{"compound": "Cs2CaS2", "space_group": "Ibam", "system": "on the lattice of Cs2CaSe2", "method": "revTPSS", "calculated smallest direct gap [eV]": 2.818}
{"compound": "BSe", "space_group": "R-3m", "system": "+0.8% biaxial strain in the (0001) plane", "method": "evGW0@r2SCAN", "calculated smallest direct gap [eV]": 4.337}